First-principles data

| Crystal | Space group | System | Method | Remark | Result |
|---|---|---|---|---|---|
| pair of neutral Li and Cl atoms in vacuum | - | ΔE = E_pair − ΣE_atom, lowest electronic state identified | scalar-relativistic Hartree-Fock | not checked against measurements | interatomic potential at 0.05 Å 10457.5 eV; interatomic potential at 0.07 Å 6683.9 eV; interatomic potential at 0.1 Å 3987.2 eV; interatomic potential at 0.125 Å 2812.8 eV; interatomic potential at 0.15 Å 2087.7 eV; interatomic potential at 0.2 Å 1282.8 eV |
| reaction [Pt(NH3)(H2O)3]²⁺ ⇌ [Pt(NH3)(OH)(H2O)2]⁺ + H⁺ in aqueous solution | - | - | DLPNO-CCSD(T)/CBS//B3LYP-D4 plus ωB97M-V/SMD solvation with no outer waters and a literature proton hydration energy | the same calculation in ωB97M-V/SMD missed its lab check; the method's mean absolute error on like measurements is 4.4 log units | −log K_a at 25 °C -0.7 |
| amorphous In-Ga-Zn-O (In:Ga:Zn = 1:1:4) | - | 12 O atoms (those within 4 Å of the defect) at an O vacancy (charge 0; the missing O was bonded to 1 Ga and 2 Zn; nearest metals Ga at 1.5 Å, Zn at 1.7 Å, Zn at 1.7 Å, Zn at 3.4 Å and Zn at 3.4 Å) | r2SCAN | not checked against measurements; a learned potential made the glass | average initial-state O 1s BE shift vs. the same atoms in the defect-free cell -0.02 eV |
| gaseous Nb(O)Me | - | name: methyloxoniobium | ωB97X-D3(BJ) | - | zero-point vibrational energy 1.006 eV; lowest normal-mode frequency (harmonic) 136 cm^-1; highest normal-mode frequency (harmonic) 3146 cm^-1 |
| BaPdAs | P-6m2 | r2SCAN structure | LAK | without dispersion, so weakly bound layers or chains may lie too far apart | G/A (ballistic) across (0001) 0.0985 ×10¹⁵ S/m²; G/A (ballistic) across (10-10) 0.481 ×10¹⁵ S/m²; G/A (ballistic) across (11-20) 0.489 ×10¹⁵ S/m²; G/A (ballistic) across (10-11) 0.387 ×10¹⁵ S/m² |
| a free-standing (210) film of 8 cation layers cut from antipolar orthorhombic (Pbca) HfO2 | - | indexed on a 10.0 × 5.2 × 5.0 Å cell, bare | r2SCAN+rVV10 | not checked against measurements | average bond distance in metal layer 1 counting inward from the surface (mean of top and bottom) 2.061 Å; average bond distance in metal layer 2 counting inward from the surface (mean of top and bottom) 2.128 Å; average bond distance in metal layer 3 counting inward from the surface (mean of top and bottom) 2.127 Å; average bond distance in metal layer 4 counting inward from the surface (mean of top and bottom) 2.132 Å |
| otherwise adsorbate-free Si(001)-(2×1) | - | reaction GaCH3* → Ga* + CH3* (decomposition of an adsorbed fragment; the group's CH3 moves to a surface Si atom that is two bonds from its site) bridging the two atoms of one dimer (Si and Si), A = 2.36 nm² per surface cell | RPBE//r2SCAN+rVV10 | r2SCAN+rVV10 missed its lab check on barriers; the surface rearranged as it relaxed | activation energy from the start of the reaction path 0.90 eV; energy barrier of the reverse step 1.93 eV |
| HfO2/SiO2:N/Si(001) | - | O atom (bonded to 1 Si at 1.62 Å and 1 Hf at 1.97 Å with an angle of 129°; 1.0 Å into the amorphous HfO2 from the SiO2/HfO2 interface nearest the channel's lower face) in a stack | HSE06 ΔSCF | atoms' shifts narrowly missed their lab check; one small model of the interface; includes this model's interface dipole | O 1s photoelectron peak shift in binding energy, zeroed at the mean line within the amorphous SiO2 film on the channel's upper side -0.74 eV |
| CHNC(CH3)NC on Ir(111) | - | - | rev-vdW-DF2 | - | net Bader charge of the adsorbate -0.58 e; work-function difference between the surface with and without the adsorbate, one adsorbate per 1.03 nm² -0.89 eV; highest unscaled harmonic adsorbate frequency ω_max 3069 cm^-1 |
| HfCl4 on an amorphous SiO2 film surface with [OH] = 4.1 nm⁻² | - | molecularly adsorbed at 0.69 per nm² | RPBE-D3//r2SCAN+rVV10 | the same calculation in r2SCAN+rVV10 missed its lab check; distant slab atoms move, so it may depend on the cell's size; one small patch, and a learned potential made the glass; the surface is metastable, as it has a lower form | adsorbate binding energy E_b (more negative = stronger binding) -0.92 eV |
| 4H-SiC | P63mc | F on C's site next to a vacancy of C, in its lowest form at each charge | HSE06 | not checked against measurements | ΔE_f (q = +1, E_F = E_VBM) at a hydrostatic volume change ΔV/V_0 = -1.5% 54 meV; ΔE_f (q = +1, E_F = E_VBM) at a hydrostatic volume change ΔV/V_0 = +1.5% -68 meV; E_form(ε_biax = -2%) − E_form(ε_biax = 0), (001) plane, q = +1, E_F = E_V -332 meV; E_form(ε_biax = +2%) − E_form(ε_biax = 0), (001) plane, q = +1, E_F = E_V 191 meV; E_form(ε = -1%) − E_form(ε = 0), uniaxial σ ∥ [100], q = +1, E_F = E_V, lowest-energy orientation -188 meV; E_form(ε = +1%) − E_form(ε = 0), uniaxial σ ∥ [100], q = +1, E_F = E_V, lowest-energy orientation -20 meV |
| wurtzite GaN | P63mc | interstitial Mo, in its lowest form at each charge | DD-r2SCAN | not checked against measurements | lowest principal elastic dipole moment at charge +1 and E_F = E_v (positive sign: defect expands the lattice) 15.4 eV; middle principal elastic dipole moment at charge +1, Fermi level at VBM (sign convention: positive expands the crystal) 26.4 eV; most positive principal value of the elastic dipole tensor for charge state +1, Fermi level pinned at the VBM (positive for an expansive defect) 26.4 eV |